Computed values

Crystal & Space group & Method & Average nearest-neighbor distance at the 14-coordinate Rh site [Å] \\
\hline
Al₆NiRh₃Co₂ & Pm, No. 6 & r2SCAN & 2.708 \\
CoNi2Rh3Al6 & Pm & r2SCAN & 2.717 \\